We ran HSE06 on r2SCAN geometries on an O atom (bonded to 4 In at 2.10 to 2.21 Å) in amorphous In-Ga-Zn oxide (In:Ga:Zn = 10:1:1) (defect-free, quenched sample 5) (remark: such values missed their lab check; a learned potential made the glass; the sign means little, as η is near 1) and found that its ¹⁷O quadrupolar coupling constant C_Q is -2.37 MHz.
We ran RPBE//r2SCAN+rVV10 on the reaction Ga(C2H5)3(g) → Ga(C2H5)2* + C2H5* (dissociative adsorption; Ga(C2H5)2 goes to the N atom and C2H5 to the In atom) at two bonded surface atoms (bare In and bare N) on bare InN(10-10) (1.61 nm² cell) (remark: not checked against measurements) and found that its precursor-state adsorption energy before reaction (negative = bound) is -0.29 eV and its ΔE_rxn from the separated reactants to the product is -1.13 eV.
We ran r2SCAN on a freestanding 0.64-nm-diameter nanowire oriented along the [001] direction of ditantalum silicide (I4/mcm) (10 atoms per repeat, as Ta6Si4, 300 K, current along the wire) (remark: not checked against measurements; magnetic here, unlike the bulk, perhaps spuriously; functionals differ widely on its moments) and found that its ballistic quantum conductance at ΔEF = -0.2 eV is 1.67 G₀, its ballistic quantum conductance at ΔEF = -0.1 eV is 0.0767 G₀, its ballistic quantum conductance at ΔEF = +0.1 eV is 0.0400 G₀ and its ballistic quantum conductance at ΔEF = +0.2 eV is 0.895 G₀.
When the band of the O-H stretch of weakly hydrogen-bonded OH bonded to Si (the lower in wavenumber of 2 such; one mode per cell) at the reacting site before the step O-SiMe3* + MoO2Cl2 → O-MoO2Cl* + SiMe3Cl (earlier: SiMe3(NMe2) binds at O-H and loses NMe2 as HNMe2) on α-cristobalite SiO2(101) surface with 4.9 single silanol groups per nm² (1.6 nm² cell) is calculated with rev-vdW-DF2 (remark: not checked against measurements), the integrated IR absorption intensity per cell, polarised along the surface normal is 13 km/mol.
When the etch step (*Ge)3GeBr + H2O(g) + H2O(g) → (*Ge)3Ge(OH) + HBr(g) + H2O(g) (H2O replacing Br, with a second H2O as the proton's relay) on Ge(111), with one Br on each top Ge atom (1.25 nm² cell) is calculated with ωB97M-V//r2SCAN+rVV10 with a CCSD(T) cluster correction (remark: r2SCAN+rVV10 missed its lab check on barriers; a higher saddle may lie on the way), the energy barrier from the adsorbed state is 1.53 eV, the transition-state energy relative to the separated reactants is 1.05 eV and the Ea,rev (from the adsorbed products) is 0.94 eV.
When strontium- and zirconium-codoped wurtzite GaN, with 8.33% and 8.33% of cation sites occupied, respectively (stress-free, one quasi-random Ga40Sr4Zr4N48 cell, single domain) is calculated with PBEsol (remark: not checked against measurements), the elastic tensor component C11 is 270 GPa, the elastic tensor component C12 is 122 GPa, the elastic tensor component C13 is 100 GPa, the elastic tensor component C33 is 277 GPa and the elastic tensor component C44 is 71 GPa.
We ran HISS on the point defect N_{O} in bixbyite diindium trioxide (net spin 1 μB at charge +2 and 0 μB at charge +1) (remark: one charge is never the lowest (negative U); the host also self-traps holes; from an extrapolated curve; such barriers missed their lab check, and real ones can be far lower) and found that its classical hole capture barrier at charge +1 from the configuration coordinate diagram is 0.12 eV.
When a Zn atom (bonded to 4 O; 3.61 Å from the defect) at interstitial H (charge -1; as a hydroxyl; nearest metals Ga at 2.4 Å, Zn at 2.6 Å, In at 3.0 Å, Ga at 3.1 Å and Ga at 3.5 Å) in amorphous indium gallium zinc oxide with an atomic ratio of In:Ga:Zn = 1:2:1 is calculated with r2SCAN (remark: not checked against measurements; a learned potential made the glass; it may ionize in a larger cell; metals trap two of the electrons, and in HSE06 such forms are almost never as stable as charge +1; without the cell's charged background, about 0.2 eV higher per unit of positive charge; with the core hole its sign may differ), the Zn 1s XPS binding energy shift (initial-state approximation) referenced to the mean of all Zn sites in the defect-free film is -0.55 eV and the Zn 1s binding energy shift in the initial-state approximation, relative to the same atom without the defect is -0.28 eV.